Within DFT-LDA, PtSTe [Cm] (+3% strain along the [010] axis, no transverse cell relaxation) is found to have an electronic DOS in a window of about ±0.4 eV centered on the Fermi energy of 0.307 states/eV per atom.
Within r²SCAN+D3(BJ), SiC (silicon carbide) [P3m1] is found to have an electronic DOS in a window of about ±0.4 eV centered on the Fermi energy of 0.105 states/eV per atom.